DFT results

Calculations on a cobalt dopant on a germanium site in CuAl2-type FeGe2 (substituted fraction x = 1/16) with SevenNet-0 (machine-learned potential) yield a substitutional energy of -0.1 eV.

With PBEsol+D3(BJ), we obtain for an antimony dopant on a tellurium site in monoclinic Cd2HgSeTe2 [C2] (substituted fraction x = 1/8) (remark: doubtful: it includes the strain energy of another functional's geometry) a substitutional energy of 1.0 eV.

With PBEsol, we obtain for a nickel dopant on an iron site in monoclinic Fe2TiO5 [C2/c] (substituted fraction x = 1/8) a substitutional energy of 1.5 eV.

With r2SCAN, we obtain for a rhenium dopant on a germanium site in cubic Mn2CoGe [F-43m] (substituted fraction x = 1/8) (remark: doubtful) a substitutional energy of -0.4 eV.

Calculations on a niobium dopant on a tellurium site in orthorhombic Sc2MnTeO8 [Cmmm] (substituted fraction x = 1/4) with LDA (remark: doubtful: it includes the strain energy of another functional's geometry) yield a substitutional energy of -4.6 eV.

With PET-OMAD-S (machine-learned potential), we obtain for a gallium dopant on a zinc site (site 2 of 8) in trigonal ordered ZnS0.375Se0.5Te0.125 [P3m1] (substituted fraction x = 1/24) a substitutional energy of 0.8 eV.

Calculations on a lanthanum dopant on a strontium site (site 2 of 2) in trigonal Sr3ScFe2O9 [P-3m1] (substituted fraction x = 1/9) with r2SCAN (remark: doubtful) yield a substitutional energy of -3.0 eV.

With MS-B86bl, we obtain for Pb substituting for Bi in HfZrBi [Pnma] (1 in 8) (remark: doubtful: it includes the strain energy of another functional's geometry) a substitutional energy of 0.4 eV.

With PBEsol, we obtain for a titanium dopant on an aluminum site in orthorhombic YAlO3 [Pnma] (substituted fraction x = 1/8) a substitutional energy of 1.1 eV.

Calculations on a phosphorus dopant on a tellurium site in rhombohedral GaBiTe2 [R-3m] (substituted fraction x = 1/14) with r2SCAN+rVV10+SOC (remark: doubtful) yield a substitutional energy of 0.8 eV.

Calculations on Ta substituting for Mo in Mo2Si [I4/mcm] (1 in 16) with HSE06 yield a substitutional energy of -0.7 eV.

With HSE06, we obtain for a cobalt dopant on an indium site in CuAl2-type AgIn2 (substituted fraction x = 1/16) a substitutional energy of 2.1 eV.

With PET-OMAD-S (machine-learned potential), we obtain for Sb substituting for Pb (site 2 of 3) in Pb4Se3Te [Imm2] (1 in 16) a substitutional energy of 0.9 eV.

With r2SCAN+D3(BJ), we obtain for Ta substituting for Zr (site 1 of 2) in Hf3Zr2Se6Te4 [P3m1] (1 in 6) a substitutional energy of 2.3 eV.

With HSE06, we obtain for an antimony dopant on a silicon site (site 4 of 7) in monoclinic Si7C3 [Cm] (substituted fraction x = 1/21) a substitutional energy of 1.6 eV.

Calculations on a titanium dopant on a vanadium site in tetragonal Mg2VRh5B2 [P4/mbm] (substituted fraction x = 1/4) with PBEsol yield a substitutional energy of -1.1 eV.

With PET-OMAD-S (machine-learned potential), we obtain for a zinc dopant on an aluminum site (6-fold site) in trigonal Cu2Al3 [P-3m1] (substituted fraction x = 1/18) a substitutional energy of -0.1 eV.

With GAM, we obtain for Se substituting for P in AlP [P42/mnm] (1 in 32) (remark: doubtful) a substitutional energy of 1.0 eV.

Calculations on a manganese dopant on a silicon site in rhombohedral ordered Ge0.75Si0.25 [R-3] (substituted fraction x = 1/16) with LDA (remark: doubtful: it includes the strain energy of another functional's geometry) yield a substitutional energy of 1.0 eV.

Calculations on Cd substituting for Bi in Ca5Bi3 [P63/mcm] (1 in 12) with HSE06 yield a substitutional energy of 2.0 eV.

With PET-OMAD-S (machine-learned potential), we obtain for a magnesium dopant on a silver site in orthorhombic CaAgBi [Cmc2_1] (substituted fraction x = 1/8) a substitutional energy of 0.0 eV.

Calculations on a zirconium dopant on a tantalum site (site 1 of 2) in trigonal MnTa2S4Se2 [P3m1] (substituted fraction x = 1/8) with PBEsol (remark: not the ground state; doubtful: it includes the strain energy of another functional's geometry) yield a substitutional energy of -0.4 eV.

Calculations on a cesium dopant on a barium site in tetragonal Ba2IrPt3Ge4 [P-4m2] (substituted fraction x = 1/8) with r2SCAN+SOC (remark: doubtful: it includes the strain energy of another functional's geometry) yield a substitutional energy of 2.9 eV.

With r2SCAN+SOC, we obtain for a rhodium dopant on an aluminum site (site 2 of 2) in D022 VAl3 (substituted fraction x = 1/27) a substitutional energy of -0.3 eV.

Calculations on a scandium dopant on an yttrium site in tetragonal YZnIn2 [P4/mmm] (substituted fraction x = 1/8) with MACE-MPA-0 (machine-learned potential) yield a substitutional energy of 0.3 eV.

Calculations on a phosphorus dopant on a selenium site in hexagonal Zr5Pb3Se [P6_3/mcm] (substituted fraction x = 1/4) with MS1 (remark: doubtful: it includes the strain energy of another functional's geometry) yield a substitutional energy of -0.4 eV.

With PBEsol, we obtain for a cadmium dopant on a tellurium site in paratellurite (TeO2) (substituted fraction x = 1/16) a substitutional energy of 2.2 eV.

With PBEsol, we obtain for a copper dopant on a titanium site (site 2 of 2) in γ-Ti3O5 [C2/c] (substituted fraction x = 1/12) a substitutional energy of 3.6 eV.

With PBEsol, we obtain for a sulfur dopant on a nitrogen site in tetragonal LaRh2B2N [I4/mmm] (substituted fraction x = 1/5) a substitutional energy of 1.1 eV.

Calculations on a phosphorus dopant on a selenium site (next to 4 Hg) in trigonal Hg2ZnSe3 [P3m1] (substituted fraction x = 1/12) with PET-MAD-S 1.6+D3(BJ) (machine-learned potential) yield a substitutional energy of 1.1 eV.

Calculations on a lanthanum dopant on a barium site in tetragonal Ba2Ti5O9 [P4/mmm] (substituted fraction x = 1/4) with PBEsol yield a substitutional energy of -0.9 eV.

Calculations on an arsenic dopant on a copper site in wurtzite-stannite Cu2ZnSiSe4 (substituted fraction x = 1/8) with PBEsol yield a substitutional energy of 2.2 eV.